formula & symmetry & system & method & result \\
\hline
CaFeF4 & #15 & T/K = 300 & r2SCAN+U & phonon frequency below which 50% of the heat is carried for a grain size of 100 nm 80 cm⁻¹; phonon frequency below which 90% of the heat is carried for a grain size of 100 nm 251 cm⁻¹ \\
ScRuSbO6 & #102 & T/K = 600 & r2SCAN & lattice thermal conductivity κL 10 W/(m·K); κL (isotopically pure) 10 W/(m·K); κ_lat (grain size 100 nm) 7.0 W/(m·K); phonon thermal diffusivity Dph 3.1 mm²/s; volumetric heat capacity at constant volume 3.32 MJ/(m³ K); specific-heat-weighted anharmonic phonon linewidth in percent of frequency 2.1 \\